Calculated properties

According to B3LYP-D4/C-PCM with no outer waters, the aqueous [Fe(C$_{2}$H$_{8}$N$_{2}$)$_{2}$(H$_{2}$O)$_{2}$]²⁺ ion (octahedral, quintet, ligand bound by 4 amine N; ligand, in any protonation state: ethylenediamine) has an oxygen–hydrogen bond length for the most positive hydrogen of 0.970 angstrom, a vibrational ZPE of 726.9 kJ/mol and an iron coordination number (CN) of 6.
At the binary-encounter-Bethe (BEB) theory on G0W0 levels//ωB97X-D3(BJ) level, gaseous CuO2 (name: copper dioxide) (remark: not checked against measurements; a ground state's spin is unsure) shows a total electron-impact ionization cross section at 12 eV of 0.0502 Å², a total electron-impact ionization cross section at 15 eV of 0.513 Å², a total electron-impact ionization cross section at 20 eV of 1.70 Å², a total electron-impact ionization cross section at 30 eV of 3.43 Å², a total electron-impact ionization cross section at 50 eV of 5.27 Å² and a total electron-impact ionization cross section at 70 eV of 6.01 Å².
According to DD-RSH-CAM + a hydrogenic model with r2SCAN's band mass, Gd on Cd's site in zinc-blende CdTe [F-43m] (remark: spin-orbit coupling matters here, and is left out; this method missed its lab check; 4f levels left out) has an E(+/0) - E$_{VBM}$ of 1.95 eV and an E$_{CBM}$ - E(+/0) of 0.01 eV.
According to optB86b-vdW on r2SCAN geometries, vacancy-assisted Be migration in TiSi [Pnma, #62] (substituting for Si, with an Si vacancy partner, cell setting b < c < a, rich conditions bounded by the elemental phases or by spontaneous vacancy formation, other compounds neglected) (remark: the same calculation in r2SCAN missed its lab check; diffusion in real samples may be far faster) has an activation energy for diffusion including vacancy formation in the titanium-rich limit of 3.94 eV and an activation energy for diffusion including vacancy formation in the silicon-rich limit of 5.48 eV.
According to r2SCAN+rVV10, the etch step (*O)2Si(OH)2 + HCl(g) + H2O(g) → (*O)2SiCl(OH) + H2O(g) + H2O(g) (HCl replacing OH, with H2O as the proton's relay) on α-quartz SiO$_{2}$(0001) with 9.7 Q2 silanols (OH groups) per nm² (1.44 nm² surface cell) (remark: the saddle covers only a later part of the step) has a zero-point vibrational energy correction to the barrier from the adsorbed state of 0.02 eV and a ΔZPE‡ (separated reactants → TS) of 0.24 eV.
At the LAK on r2SCAN geometries level, an O atom (bonded to 1 Ga and 2 Zn at 1.81 to 2.02 Å) in a-GaZnO (Ga:Zn = 1:1) (defect-free, melt-quenched sample 3) (remark: such values missed their lab check; a learned potential made the glass) shows a C_Q(¹⁷O) of 3.10 MHz.
According to DD-r2SCAN, a Sn dopant on a Ga site paired with a Fe dopant on a Ga site in monoclinic Ga$_{2}$O$_{3}$ (most stable geometry for each charge state) (remark: not checked against measurements) has an E(+/0) - E$_{VBM}$ of 4.20 eV, a pressure coefficient of the energy separation from the VBM up to the (+1/0) level of 16 meV/GPa and a d(E$_{C}$ − E$_{T}$)/dp, +1/0 level of 28 meV/GPa.
At the HSE06 on r2SCAN geometries level, an O atom (bonded to 2 In and 2 Zn; 2.93 Å from the defect) at two interstitial H from a split H2 (charge 0; as one H on metal and a hydroxyl; the metals nearest to either H are Zn at 1.7 Å, Zn at 1.8 Å, Zn at 2.2 Å, In at 2.6 Å and In at 2.8 Å) in amorphous 2:1:3 indium-gallium-zinc oxide (remark: such values missed their lab check; a learned potential made the glass) shows a C_Q(¹⁷O) of 1.36 MHz.
At the RPBE//rev-vdW-DF2 level, Al(C$_{2}$H$_{5}$)Cl* → Al(C$_{2}$H$_{5}$)* + Cl*, Al/Cu-terminated η2-CuAl(001), axes b < c < a shows an E$_{a}$ from the adsorbed reactant of 0.50 eV.
According to DD-PBE0 on HSE06 geometries, an Au dopant on a Si site in 3C-SiC (3C polytype, charge -1, spin 1, about C3v symmetry, nucleus: Si with 4 C at 1.85 to 1.90 Å, 3.09 Å from the atom with the most spin, mean of 6 alike) (remark: the ground state is unsure) has a spin-up minus spin-down electron count in the atom's Voronoi cell of 0.020 electrons.
According to r²SCAN, an In atom (bonded to 5 O; to 6 O without the defect; 2.80 Å from the defect) at an O vacancy holding two H (charge 0; as two H on metals; the missing O was bonded to 3 In and 1 Zn; nearest metals In at 2.2 Å, Zn at 2.2 Å, In at 2.3 Å, In at 2.5 Å and Ga at 3.2 Å) in amorphous 4:1:1 indium-gallium-zinc oxide (remark: such values missed their lab check, which had only other elements; a learned potential made the glass) has a ¹¹⁵In NQCC (C_Q) of 297 MHz and an electric-field-gradient (EFG) asymmetry η of 0.66.
According to HSE06-D3(BJ) on r2SCAN+rVV10 geometries, a parallel bilayer of MgBr2 on ZrSe2 in AbC AbC stacking (sites lettered from the bottom, anions in capitals, strained to a common lattice) (remark: not checked against measurements) has an electrostatic potential offset between vacuum plateaus (top minus bottom) of 95.6 mV.